First-principles data

| compound | symmetry | case | functional | remark | result |
|---|---|---|---|---|---|
| WMnZn | No. 40 | - | GGA-PBE | - | mean atomic volume 13.3 Å³/atom |
| Cs2CdSe2O6 | R-3m | - | GGA-PBEsol | without LO-TO splitting | highest-frequency Γ mode without LO–TO splitting 779 1/cm |
| ScGe2SbTe5 | No. 156 | (0001) in-plane biaxial strain of +0.75% | rev-vdW-DF2 | - | computed direct band gap 0.413 eV |
| WMoTe4 | No. 11 | - | DFT-LDA | - | computed band gap Eg 0.00 eV |
| TaWC2 | No. 166 | - | LAK | - | computed band gap Eg 0.00 eV |
| Li2PbAl | P4/mmm | - | PET-OMAD-S (machine-learned potential) | - | C44 31.13 GPa; Poisson's ratio (Voigt–Reuss–Hill average) 0.278; polycrystalline P-wave velocity 3.270 km/s; transverse wave speed cT in a polycrystalline solid 1.815 km/s; elastic Debye temperature θD 227.9 K |
| Na3LiS4 | No. 164 | (0001) in-plane biaxial strain of +2.4% | HSE06@PBE | - | computed band gap Eg 2.49 eV |
| Si5GeN8 | No. 6 | (001) in-plane biaxial strain of +4.5% | GGA-PBE | - | longest N–neighbour distance in the first coordination sphere 1.881 angstrom; strain perpendicular to the (001) plane -3.232 % |